rVV10 gives cubic CSe2 (space group Pa-3) a relative energy vs. the P42/mnm polymorph of -16.62 meV atom⁻¹.

SCAN+rVV10 gives orthorhombic CO2 (space group Pbcn) a relative energy vs. the P42/mnm polymorph of 5.76 meV atom⁻¹.